Calculated properties

tetragonal Sc5Ir4Ga [P4/mmm, No. 123]; LDA; calculated Eg: 0.0 eV
Au8Cu [I4/mmm], neutral O interstitial, 27-atom cell; r2SCAN+D3(BJ); mean density of states in a window of roughly ±0.4 eV centred on EF: 0.254 states/eV per atom
tetragonal Sc5Ag4Al [P4/mmm, No. 123], (110) surface plane, film thickness 9.6 Å; HSE12 (remark: doubtful: it includes the strain energy of another functional's geometry); E_surf: 1.3 J/m2
Rb2MgMnF6 [P4/mmm]; optB88-vdW (remark: not the ground state); maximum atom-resolved spin moment: 4.595 μB